DFT results

W in Im-3m, free-standing 1.01 nm diameter [100] nanowire, 16 atoms per repeat, 300 K, current along the wire by DFT (r2SCAN) (remark: not checked against measurements) → Sharvin conductance 13.6 G₀, G_ballistic/A 1.31 ×10¹⁵ S/m², ballistic conductance per unit area normalised by its bulk value 1.50, ratio of electrical conductivity to that of the bulk for a common constant relaxation time 1.00
periclase (MgO), complex formed by a N-on-O substitution and a B-on-Mg substitution, in its lowest form at each charge by hybrid DFT (HSE06) (remark: not checked against measurements) → hydrostatic strain-induced shift in formation energy for charge state q = 0 at ΔV/V = -1.5% 46 meV, hydrostatic strain-induced shift in formation energy for charge state q = 0 at ΔV/V = +1.5% -51 meV, formation energy shift for q = 0 under -2% in-plane biaxial strain on (001), energetically preferred orientation 39 meV, formation energy shift for q = 0 under +2% in-plane biaxial strain on (001), energetically preferred orientation -151 meV, E_form(ε = -1%) − E_form(ε = 0), uniaxial σ ∥ [110], q = 0, lowest-energy orientation -17 meV, E_form(ε = +1%) − E_form(ε = 0), uniaxial σ ∥ [110], q = 0, lowest-energy orientation -54 meV
coincidence interface of Ir(111) with O-terminated α-quartz SiO2(0001), matched at 13:4 surface cells, rotated by 13.9°, SiO2 strained by -0.4% and -0.4% by DFT (r2SCAN) (remark: this method missed its lab check; an idealized interface; the partner has distorted; the bare oxygen-rich face may have a lower form) → interfacial work of adhesion 3.49 J/m²
aqueous conversion of [Hg(C2H3N3)(H2O)5]²⁺ (octahedral, singlet, ligand bound by 1 ring N, protonated at ring N) to [Hg(C2H3N3)(H2O)4]²⁺ (square pyramidal, singlet, ligand bound by 1 ring N, protonated at ring N), balanced by liquid water; ligand, in any protonation state: 1,2,4-triazole by ωB97M-V/SMD//B3LYP-D4 with 12 explicit outer waters and a learned potential's vibrations (remark: not checked against measurements; unsure by about 10 kJ/mol) → ΔG⦵ at 25 °C 6.0 kJ mol⁻¹
freestanding HfO2 membrane with (100) faces and 8 cation layers, derived from the tetragonal P42/nmc polymorph, indexed on a 3.6 × 3.6 × 5.2 Å cell, with 1 × (O added as a peroxide) on each face per 37 Å² cell by HSE06 on r2SCAN+rVV10 geometries (remark: not checked against measurements) → E(parent bulk) − E(monoclinic P21/c bulk) 154.7 meV per cation
Ga-Zn-O in the amorphous phase (Ga:Zn at. ratio 1:2), Zn atom (neighbours O at 1.95, 2.01, 2.06, 2.09 and 2.30 Å; nearest metal Zn at 2.81 Å; 7.2 Å from the defect) at an O vacancy holding one H (charge 0; as H on metal; the missing O was bonded to 4 Zn; nearest metals Zn at 1.7 Å, Zn at 2.0 Å, Zn at 2.3 Å, Zn at 2.7 Å and Zn at 3.2 Å) by DFT (r2SCAN) (remark: not checked against measurements; a learned potential made the glass; it may ionize in a larger cell; the isotropic part lacks core polarization; this form is never the stable one in HSE06) → isotropic value of the ⁶⁷Zn hyperfine A tensor 14.8 MHz, smallest-magnitude principal value of the ⁶⁷Zn hyperfine tensor 14.2 MHz, principal ⁶⁷Zn HFCC (middle in magnitude) 14.4 MHz, ⁶⁷Zn hyperfine tensor eigenvalue of greatest magnitude 15.9 MHz
COOH* dissociation to CO* + OH* on Al3Ta(110)-Al by rev-vdW-DF2 → r(C···O) of the scissile bond in the transition structure 1.73 Å, magnitude of the TS imaginary frequency with the slab atoms held fixed 307 cm-1, Bader charge on the adsorbate in the transition state (net) -1.54 e, ZPVE correction to the forward barrier height -0.08 eV
bare Mo(110) surface, etch step HCl(g) → Cl (on 3 Mo) + H (on 3 Mo) (HCl breaking its H-Cl bond), 1.12 nm² cell by RPBE//r2SCAN+rVV10 (remark: not checked against measurements) → adsorption energy before reaction (negative if bound) 0.06 eV, ΔE from the separated reactants to the product -1.75 eV
GeSi3 in P-4m2, tetragonal, Ag-on-Si substitution, an ordered alloy, on the 2g site with 2 Si + 2 Ge neighbours at a mean 2.38 Å, in the growth that favours it most, with chemical potentials relative to the elements of 0 eV for Ag and 0 eV for Si by r2SCAN with HSE06 band edges (remark: the defect may not keep this charge in a larger cell; not checked against measurements) → charge-state -2 formation energy (EF at the VB maximum) 4.63 eV
GaN in P6_3mc, hexagonal, wurtzite structure, in shear on (10-10) along [-12-10], other stresses relaxed by DFT (r2SCAN) → relative change in shear-plane spacing at 21% shear strain 2.5 %, relative change in shear-plane spacing at 24.5% shear strain 3.1 %, relative change in shear-plane spacing at 28% shear strain 3.7 %, relative change in shear-plane spacing at 31.5% shear strain 4.1 %
gas-phase dissociative electron attachment e⁻ + MoCl4(NEt2) → MoCl3(NEt2) + Cl⁻ by PBE0-D3(BJ)//ωB97X-D3(BJ) (remark: not checked against measurements) → 0 K thermochemical threshold energy -1.15 eV
amorphous InGaZnO4, O atom (bonded to 2 Ga and 1 Zn; 3.49 Å from the defect) at an O vacancy (charge 0; the missing O was bonded to 1 In, 1 Ga and 2 Zn; nearest metals In at 1.7 Å, Ga at 1.7 Å, Zn at 2.4 Å, Zn at 2.8 Å and In at 3.6 Å) by DFT (r2SCAN) (remark: not checked against measurements; a learned potential made the glass; with the core hole its sign may differ) → O 1s XPS binding energy shift (initial-state approximation) referenced to the mean of all O sites in the defect-free film -0.07 eV, initial-state chemical shift of the O 1s XPS binding energy from the same atom's defect-free value -0.27 eV